Calculated properties

crystal, system, theory, net spin on all the La atoms [electrons], net spin on all the O atoms [electrons], net spin on all the Si atoms [electrons], net spin on all the Zr atoms [electrons]
zircon-type ZrSiO4, "La–vacancy complex (La_Zr–v_O), q = -2, S = 1/2, approximate Cs symmetry", HSE06 hybrid DFT, 0.10, 0.22, 0.12, 0.56